First-principles data

Within r2SCAN+rVV10, the reaction MoO2Cl2 → MoO2Cl* + Cl* on hydroxylated m-ZrO₂(1̄11) with 4.5 bridging OH/nm² (1.33 nm² supercell) (remark: other bonds change too) is found to have a d_TS(Mo–O) of the bond formed in the reaction of 1.81 angstrom, a d_TS(Cl–Zr) of the bond formed in the reaction of 2.76 angstrom, a Mo–Cl separation at the saddle point for the bond that breaks of 2.78 angstrom and a minimum possible magnitude of the transition state's imaginary frequency of 64 1/cm.

Within r2SCAN+rVV10, the reaction MoOCl4 → MoOCl3* + Cl* (opening one of the surface's Si-O bonds) on amorphous SiO2 with 4.1 Si-CH3 per nm² (1.45 nm² cell) (remark: one patch of a glass that a learned potential made; the slab may have a lower form) is found to have a d_TS(Mo–O) of the bond formed in the reaction of 1.91 angstrom, a d_TS(Cl–Si) of the bond formed in the reaction of 2.12 angstrom, a Mo–Cl separation at the saddle point for the bond that breaks of 2.76 angstrom, an O–Si separation at the saddle point for the bond that breaks of 2.38 angstrom and a minimum possible magnitude of the transition state's imaginary frequency of 25 1/cm.

Within r2SCAN+rVV10, the reaction MoO2Cl2 → MoOCl2* + O* on pristine Ru(101̄0) (0.92 nm² supercell) (remark: r2SCAN+rVV10's magnetism here may be an artefact) is found to have a Mo–O separation at the saddle point for the bond that breaks of 2.77 angstrom and a minimum possible magnitude of the transition state's imaginary frequency of 39 1/cm.

The reaction MoOF4 → MoOF3* + F* on native cobalt oxide, modelled as wurtzite CoO(0001) with 5.7 bridging OH/nm² (1.40 nm² supercell) was studied in r2SCAN+rVV10 (remark: other bonds change too), where its d_TS(Mo–O) of the bond formed in the reaction equals 1.78 angstrom, its d_TS(F–Co) of the bond formed in the reaction equals 2.02 angstrom, its Mo–F separation at the saddle point for the bond that breaks equals 2.79 angstrom, its minimum possible magnitude of the transition state's imaginary frequency equals 95 1/cm and its zero-point energy of the transition state less that of the separated reactants equals 0.02 eV.

The reaction MoO2Cl2 → MoOCl2* + O* on bare CoSi2(111), ending in a Si-Co-Si trilayer (1.10 nm² cell) was studied in r2SCAN+rVV10 (remark: other bonds change too), where its Mo–O separation at the saddle point for the bond that breaks equals 2.46 angstrom and its minimum possible magnitude of the transition state's imaginary frequency equals 200 1/cm.

The etch step *MoO + *O → MoO2(g) (the Mo is an adatom, and takes O from the terrace) on Mo(110) with a terrace O density of 8.0 per nm² (1.12 nm² surface cell) was studied in r2SCAN+rVV10, where its r(Mo-O) at the TS, bond formed equals 2.74 angstrom, its Mo–O separation at the saddle point (shortest of 3 bonds broken in the reaction) equals 2.03 angstrom, its length of the longest of 3 scissile Mo-O bonds in the transition-state geometry equals 3.95 angstrom and its lower bound for the TS imaginary mode (magnitude) equals 153 1/cm.

Within r2SCAN+rVV10, the reaction Mo(MeCp)(CO)2(NO) → Mo(MeCp)(CO)(NO)* + CO (Mo(MeCp)(CO)2(NO) = dicarbonyl(methylcyclopentadienyl)(nitrosyl)molybdenum) on a-Al₂O₃ with a surface OH coverage of 7.2 per nm² (1.11 nm² supercell) (remark: one patch of a glass that a learned potential made; the slab has a lower form) is found to have a d_TS(Mo–O) of the bond formed in the reaction of 2.17 angstrom, a Mo–C separation at the saddle point for the bond that breaks of 2.54 angstrom, a minimum possible magnitude of the transition state's imaginary frequency of 228 1/cm and a zero-point energy of the transition state less that of the separated reactants of 0.01 eV.